First-principles data

r²SCAN run on Co-doped (21-31) twin boundary in hcp Ru, substitutional at Ru site, 3.21 solute atoms/nm² (remark: the functionals differ on the solute's moment) finished: magnetic moment of the Co solute = 1.56 μB